DFT results

Compound; Symmetry; Case; Method; Computed band gap [eV]; experiment
ordered Sn0.5Ge0.5O; P4mm; -4.5% (001) biaxial strain; MS1; 0.37; -
HgGa4Bi4Se; R3m; -; HSE06; 0.00; -
Au3Cu2In; P-6m2; keeping the Au3Ag2In lattice; r²SCAN; 0.00; -
hafnium(IV) silicate; I4_1/amd; -; HSE06; 7.16; HfSiO4 (amorphous): band gap = 6.0 eV
Cs2Y2S3Te; P3m1; under biaxial strain of -4.5% in the (0001) plane, other dimensions fixed; TASK; 1.49; -
strontium metavanadate; C2/m; -; HLE17; 2.52; -
Ba3As3P3N8O6; P1; -; HSE06; 5.18; -
CaLaNb2O6; R32; -; WC; 0.00; -
CaMg2Al6C6; P-31m; -; HSE06; 2.38; -
CoO; P42/mmc; -; PBEsol+SOC; 0.00; -
Cs2NiPdCoS4; C2/m; -; r2SCAN0; 3.22; -
CdO; R3m; -2% uniaxial strain along [0001]; HSE06; 1.08; unstrained CdO (rock-salt, Fm-3m): band gap = 0.8 eV (298 K, indirect)